At the DFT-HSE06 level, Ag_Mg in magnesium aluminium oxide spinel shows a closest silver–oxygen distance, charge state +2 of 2.01 Å, an off-center displacement of Ag (charge state +2) of 0.01 Å, a closest silver–oxygen distance, charge state +1 of 2.02 Å, an off-center displacement of Ag (charge state +1) of 0.08 Å, a closest silver–oxygen distance, charge state 0 of 2.05 Å and an off-center displacement of Ag (charge state 0) of 0.02 Å.